crystal & case & theory & remark & isotropic ¹³C hyperfine coupling constant [MHz] & dipolar part of the ¹³C hyperfine interaction, (A∥ − A$_{iso}$)/2 [MHz] \\
\hline
4H-carborundum & palladium dopant on a silicon site, 4H polytype, charge 0, spin 1, on the hexagonal site of Si, about Cs symmetry, nucleus: C with 4 Si at 1.88 to 1.89 Å, 4.75 Å from the atom with the most spin, mean of 6 alike & r2SCAN on HSE06 geometries & the ground state is unsure; in a test radical the isotropic part was over 25% off the all-electron value & 6.18 & 1.06 \\
cubic diamond (carbon) & sulfur-vacancy complex (S$_{C}$–V$_{C}$), charge -1, spin 1/2, about D3d symmetry, nucleus: C with 4 C at 1.54 to 1.56 Å, 4.42 Å from the atom with the most spin, mean of 6 alike & r2SCAN on HSE06 geometries & in a test radical the isotropic part was over 25% off the all-electron value & 8.31 & 1.11 \\